DFT results

ZrSi2 (Cmcm), dissolved Cu, rich limits set by the pure elements or spontaneous vacancies, ignoring other compounds / RPBE on r2SCAN geometries (remark: not checked against measurements) / equilibrium interstitial diffusion activation energy Q in the Zr-rich limit, measured from its lowest-energy site 3.54 eV / equilibrium interstitial diffusion activation energy Q in the Si-rich limit, measured from its lowest-energy site 2.72 eV